Simulation summary

Crystal & Space group & System & Theory & Remark & Result \\
\hline
Gd-Ni-Al compound GdNiAl & #189 & zirconium replacing gadolinium, 1-in-9 replacement & DFT-HSE06 & - & density of states within about 0.4 eV of the Fermi level 0.534 states/eV per atom; spin polarisation near the Fermi level 3.68 %; net spin moment of the cell 58.83 μB; largest spin moment on one atom 7.157 μB \\
Ti5In2Sn & I4/mmm & - & vdW-DF3-opt1 & - & density of states within about 0.4 eV of the Fermi level 1.078 states/eV per atom \\
Cu3Au-type TiPt3 & - & molybdenum replacing platinum, 1-in-24 replacement & OFR2 & doubtful & density of states within about 0.4 eV of the Fermi level 0.515 states/eV per atom \\
Fe4Co3NiB4 (iron cobalt nickel boride) & #38 & neutral vacancy on the cobalt sublattice (next to 4 B, 4 Co, 4 Fe and 3 Ni), periodic cell with 36 atoms & DFT-r2SCAN & - & density of states within about 0.4 eV of the Fermi level 0.545 states/eV per atom; spin polarisation near the Fermi level -52.50 %; net spin moment of the cell 39.96 μB; largest spin moment on one atom 2.597 μB \\
Ca2Ni4ZnP3 & P-4m2 & - & HSE12s & - & density of states within about 0.4 eV of the Fermi level 0.343 states/eV per atom \\
Mg3Y3IrCuZn & #143 & neutral magnesium-on-yttrium antisite defect, periodic cell with 27 atoms & r2SCAN+SOC & - & density of states within about 0.4 eV of the Fermi level 0.676 states/eV per atom \\
Ni-Cu-In compound Ni5Cu3In4 & #156 & gold replacing copper (next to 5 In and 9 Ni), 1-in-9 replacement & r2SCAN+rVV10 & - & density of states within about 0.4 eV of the Fermi level 0.534 states/eV per atom \\
ordered SnS0.75Se0.75Te0.5 & #6 & - & r2SCAN+rVV10 & - & density of states within about 0.4 eV of the Fermi level 0.186 states/eV per atom \\
Cr-Co compound CrCo3 & #221 & niobium replacing chromium, 1-in-8 replacement & DFT (LDA) & - & density of states within about 0.4 eV of the Fermi level 1.425 states/eV per atom; spin polarisation near the Fermi level 5.39 %; largest spin moment on one atom 0.305 μB \\
Ta4NbGe & Amm2 & - & OFR2 & - & density of states within about 0.4 eV of the Fermi level 0.781 states/eV per atom \\
WC-type MoN & - & antimony replacing molybdenum, doped with 5.56% antimony & DFT-HSE06 & - & density of states within about 0.4 eV of the Fermi level 0.405 states/eV per atom \\
ordered Ta0.6Nb0.4W & #10 & neutral vacancy on the niobium sublattice, periodic cell with 40 atoms & DFT-r2SCAN & - & density of states within about 0.4 eV of the Fermi level 0.755 states/eV per atom \\
V3Mo3Si2 (vanadium molybdenum silicide) & #155 & - & DFT-PBEsol & - & density of states within about 0.4 eV of the Fermi level 0.505 states/eV per atom \\
Ag2CuSnSe4 (silver copper tin selenide) & #82 & neutral vacancy on the tin sublattice, periodic cell with 32 atoms & DFT-r2SCAN & - & density of states within about 0.4 eV of the Fermi level 0.659 states/eV per atom \\
Nb4AlC3 & P63/mmc & Mg substituting for Al, 25% Mg & vdW-DF3-opt2 & - & density of states within about 0.4 eV of the Fermi level 0.321 states/eV per atom \\
RuTlOCl4 & - & tellurium replacing chlorine in a sheet, 1-in-16 replacement & optPBE-vdW & - & density of states within about 0.4 eV of the Fermi level 0.373 states/eV per atom \\
Mg-Ir-Rh-In compound Mg3Ir2RhIn3 & #189 & neutral indium-on-iridium antisite defect, periodic cell with 27 atoms & DFT-PBEsol & - & density of states within about 0.4 eV of the Fermi level 0.450 states/eV per atom \\
Nb-V compound Nb7V & #139 & chromium replacing vanadium, 1-in-4 replacement & DFT-HSE06 & - & density of states within about 0.4 eV of the Fermi level 1.174 states/eV per atom \\
Pt2S3 & R-3m & - & DFT-r2SCAN & - & density of states within about 0.4 eV of the Fermi level 0.226 states/eV per atom \\
Y8ON3 & #21 & - & optPBE-vdW & - & density of states within about 0.4 eV of the Fermi level 0.816 states/eV per atom \\
ZnIn5Te8 (zinc indium telluride) & #5 & - & DFT-HSE06 & - & density of states within about 0.4 eV of the Fermi level 0.364 states/eV per atom \\
Mg-Au-Ag compound MgAu6Ag & #187 & neutral vacancy on the gold sublattice (site 2 of 2), periodic cell with 24 atoms & r2SCAN+SOC & - & density of states within about 0.4 eV of the Fermi level 0.273 states/eV per atom \\
CeNbO4 & C2/c & In substituting for Nb, 1 in 4 & DFT-PBEsol & - & density of states within about 0.4 eV of the Fermi level 1.435 states/eV per atom; spin polarisation near the Fermi level 56.26 %; net spin moment of the cell 2 μB; largest spin moment on one atom 0.511 μB \\
Nb4B7C & #187 & - & DFT-r2SCAN & - & density of states within about 0.4 eV of the Fermi level 0.200 states/eV per atom \\